Calculations on TaVRu2 (space group P4/mmm) with r2SCAN yield a calculated band gap of 0.0 eV.

Calculations on V2Fe2BiAs (space group P-4m2) with r2SCAN yield a calculated band gap of 0.5 eV.

With r2SCAN, we obtain for WTiO4 (1 0 0) (space group Pmma) (film thickness 3.9 Å) a calculated band gap of 0.0 eV.

Calculations on a two-dimensional structure of Ge2SiH (F substituted for the outermost H atoms) with r2SCAN yield a calculated band gap of 0.9 eV.

Calculations on MgZrSb2 (11-20) (space group R-3m) (film thickness 4.0 Å) with PBE yield a calculated band gap of 0.9 eV.

With PBE, we obtain for a two-dimensional structure of WReMoS6 a calculated band gap of 0.0 eV.

Calculations on a two-dimensional structure of HfTiSSe3 (space group Pm) (2-layer-thick film) with PBE yield a calculated band gap of 0.0 eV.

Calculations on 4H-SiC (10-10) (5.3-Å-thick slab passivated with hydrogen) with HSE06@PBE yield a calculated band gap of 4.2 eV. Experiment gives bulk SiC (4H, P63mc) a band gap of 3.26 eV (below 5 K).

With HSE06, we obtain for a two-dimensional structure of Sb2Te3 (space group R-3m) (1 ML) a calculated band gap of 1.0 eV. Experiment gives bulk Sb2Te3 (tetradymite, R-3m) a band gap of 0.3 eV (298 K).

With PBEsol, we obtain for rutile TiO2 (0 0 1) (space group P42/mnm) (film thickness 8.9 Å) a calculated band gap of 2.5 eV. Experimentally, bulk TiO2 (rutile, P42/mnm) has a band gap of 3.1 eV (bulk).

Calculations on Ta2O5 (space group Cmmm) with PBE0@PBE yield a calculated band gap of 4.7 eV. In the lab, Ta2O5 (phase not stated) shows a band gap of 4.2 eV (300 K).

Calculations on hexagonal CdS (11-20) (film thickness 4.2 Å) with PBE0@PBE yield a calculated band gap of 4.0 eV. When bulk CdS (P63mc) is measured, the band gap is 2.4 eV (bulk).

With WC, we obtain for the (010) surface of HfWO4 (space group Cmmm) (6.9 Å film) a calculated band gap of 0.0 eV.

With HSE06@PBE, we obtain for Ga6P2As3Sb (space group Cm) a calculated band gap of 0.9 eV.

With PW91, we obtain for Cd2Al5 (space group I4/mmm) a calculated band gap of 0.0 eV.

Calculations on W3GeSi5 (0 1 0) (space group Fmm2) (film thickness 20.7 Å) with r2SCAN yield a calculated band gap of 0.0 eV.